SrAl₂Si₂(112̄0) surface (P3̄m1), film thickness 10.4 Å by WC => conduction band minimum below the vacuum level 3.50 eV